First-principles data

orthorhombic aluminum antimonate (Cmmm) was studied in r2SCAN, where its formation energy equals -2.31 eV per atom.
hexagonal ThRhGe (P-6m2) was studied in r2SCAN, where its formation energy equals -0.97 eV per atom.
U2WC3 (P63/mmc) was studied in r2SCAN, where its formation energy equals -0.26 eV per atom.
RhTe2 (Pa-3) was studied in PBEsol, where its formation energy equals -0.44 eV per atom.
Within r2SCAN, cubic La3Rh3Sb4 (I-43d) is found to have a formation energy of -1.01 eV per atom.
Within r2SCAN+rVV10, orthorhombic VNBr2 (Cmc21) (non-spin-polarized) is found to have a formation energy of -0.78 eV per atom.
Within PBE, trigonal yttrium monofluoride (P-3m1) is found to have a formation energy of -2.43 eV per atom.
Ti2V3Si (P63/mmc) (no spin) was studied in r2SCAN, where its formation energy equals -0.29 eV per atom.
cubic K2NaCoF6 (Fm-3m) was studied in r2SCAN, where its formation energy equals -2.80 eV per atom.
cubic RbVCl6 (F-43m) was studied in PBE, where its formation energy equals -1.30 eV per atom.
monoclinic CsNaCuS3 (C2/m) was studied in r2SCAN, where its formation energy equals -0.77 eV per atom.
Within r2SCAN, tetragonal Ca2MnCoSi2 (P4/nmm) is found to have a formation energy of -0.49 eV per atom.
Within r2SCAN+U, monoclinic Mn2CrO6 (Cm) is found to have a formation energy of -1.88 eV per atom.
monoclinic LuSbO4 (P21/c) was studied in r2SCAN, where its formation energy equals -2.60 eV per atom.
orthorhombic SrCaZr2O6 (Pmc21) was studied in r2SCAN, where its formation energy equals -3.58 eV per atom.
monoclinic CsRbTaSbO6 (C2/m) was studied in r2SCAN, where its formation energy equals -2.30 eV per atom.
Within r2SCAN, hexagonal BaAuBi (P63/mmc) is found to have a formation energy of -0.93 eV per atom.
monoclinic Ca4Zr3Sb2F30 (C2/m) was studied in PBE0, where its formation energy equals -3.53 eV per atom.
Within PBE, tetragonal VRe2 (I4/mmm) is found to have a formation energy of -0.18 eV per atom.
Within r2SCAN+rVV10, alpha-uranium trioxide (P-3m1) is found to have a formation energy of -3.20 eV per atom. As measured, UO3 (phase not stated) has a formation enthalpy of -294 kcal/mol (298 K).
Within r2SCAN+rVV10, monoclinic VMnNi2Sb2 (P21/m) is found to have a formation energy of -0.18 eV per atom.
monoclinic LiSi2BN4 (Pc) was studied in r2SCAN, where its formation energy equals -1.16 eV per atom.
Within r2SCAN+rVV10, Ca4InBr2Cl (Cmmm) is found to have a formation energy of -1.36 eV per atom.
Within r2SCAN, Ca2CoAlO5 (P1) is found to have a formation energy of -2.72 eV per atom.
trigonal K2Pd2Sn (P-3m1) was studied in r2SCAN, where its formation energy equals -0.34 eV per atom.
monoclinic LaAcNiGaO6 (Cm) was studied in r2SCAN+U, where its formation energy equals -2.73 eV per atom.
Sr2FeCrO6 (C2/m) was studied in r2SCAN+U, where its formation energy equals -2.42 eV per atom.
Within r2SCAN, tetragonal Y4Fe3IrSi4 (P-4m2) is found to have a formation energy of -0.67 eV per atom.
hexagonal Re3Ni3B2P (P-62m) was studied in r2SCAN, where its formation energy equals -0.29 eV per atom.
Within PBE, rhombohedral bismuth telluride (R-3m) is found to have a formation energy of -0.24 eV per atom. In experiments on Bi2Te3 (R-3m), the formation enthalpy is -78.24 kJ/mol (298 K).
Within r2SCAN, CsAgCl2 (Pa-3) is found to have a formation energy of -1.39 eV per atom.
CsScI3 (P63/mmc) was studied in rev-vdW-DF2, where its formation energy equals -1.37 eV per atom.